DFT results

Calculations on the (10-10) surface of 6H-ZnS in P63mc (11.1 Å film) with HSE06@PBE yield an E_vac − E_VBM of 5.90 eV. Experimentally, ZnS (phase not stated) has an ionisation energy of 7.5 eV (photothreshold). With HSE06 hybrid DFT, we obtain for the (100) surface of Pb6S5Se in C2/m (19.2 Å film) an E_vac − E_VBM of 4.72 eV. Calculations on a 2D sheet of BiSbTe3 with DFT (PBE) yield an E_vac − E_VBM of 5.21 eV. Calculations on a 2D sheet of AlN with DFT-LDA yield an E_vac − E_VBM of 5.76 eV.